As in place of Si at the coincidence phase boundary where Si-terminated NiSi2(111) meets Si-terminated 3C-SiC(111), substituting for Si 1.0 Å from the interface plane, one solute atom per 1.13 nm², matched at 9:13 surface cells, rotated by 13.9°, SiC strained by 2.9% and 2.9% by r2SCAN (remark: not checked against measurements; an idealized interface, with no sites tried inside the SiC) → E_seg vs. substitutional solute in bulk NiSi2 (E_seg < 0: segregation favored) -0.42 eV
B replacing Si at the NiSi2(111)/α-quartz SiO2(0001) coincidence interface (Si-terminated NiSi2, O-terminated SiO2), substituting for Si 2.2 Å from the interface plane, one solute atom per 0.88 nm², matched at 7:4 surface cells, rotated by 19.1°, SiO2 strained by 2.4% and 2.4% by r2SCAN (remark: not checked against measurements; an idealized interface, with no sites tried inside the SiO2; the partner has distorted) → E_seg vs. substitutional solute in bulk NiSi2 (E_seg < 0: segregation favored) -0.31 eV
Co substituting for Ni at the Σ5 (210)[001] symmetric tilt grain boundary in fluorite NiSi2, one solute atom per 1.30 nm² by RPBE (remark: not checked against measurements) → lowest segregation energy, referenced to a substitutional site in bulk NiSi2 (negative values favour segregation) 0.06 eV